First-principles data

AgHg$_2$AlS$_4$ in I$\bar{4}$2m by GGA-PBEsol (remark: doubtful: two programs disagree under PBEsol) -> hole effective mass (harmonic mean over directions) 1.409 m_0
Pb2Cd2S3Te in Pm by r²SCAN+SOC -> hole effective mass (harmonic mean over directions) 0.578 m_0
Ca$_2$Mg$_4$TeS$_5$ in C2/m by r²SCAN -> hole effective mass (harmonic mean over directions) 0.442 m_0, Hill shear modulus 42.62 GPa, E$_{Hill}$ 105.1 GPa, ω$_{max}$(Γ) of the simulation cell 361.2 cm-1, mixing energy relative to CaMg$_2$S$_3$ and CaMg$_2$Te$_3$ in the P$\bar{3}$m1 structure 39.50 meV per atom, isotropic Poisson ratio (VRH) 0.233
ScZn$_3$InO$_6$ in R3m by SCAN+rVV10 -> hole effective mass (harmonic mean over directions) 1.097 m_0
SrGeS$_2$ in R$\bar{3}$m by GGA-PBEsol (remark: doubtful) -> hole effective mass (harmonic mean over directions) 0.491 m_0
Bi$_2$ZrO$_5$ in Cmc2$_1$ by LDA (remark: doubtful) -> hole effective mass (harmonic mean over directions) 1.336 m_0
NaAsS2 in R-3m by vdW-DF-cx (remark: doubtful) -> hole effective mass (harmonic mean over directions) 1.005 m_0
Ca$_4$SbTe$_2$Cl in I4/mmm by GGA-PBEsol -> hole effective mass (harmonic mean over directions) 0.498 m_0, Hill shear modulus 23.00 GPa, E$_{Hill}$ 57.05 GPa, C11 92.72 GPa, C12 13.56 GPa